Computed values

| crystal | symmetry | case | method | theoretical band gap [eV] |
|---|---|---|---|---|
| CsRbPtI₆ | F4̄3m, No. 216 | - | DFT-PBE | 0.55 |
| NaAsNBr | R3m, No. 160 | at the lattice parameters of NaAsNCl | DFT-r2SCAN | 1.25 |
| 2H-CuAlO2 | P63/mmc | -4.5% uniaxial strain along [0001] | DFT-HSE06 | 3.80 |
| NbSiGeC | R3m, No. 160 | - | LAK | 0.00 |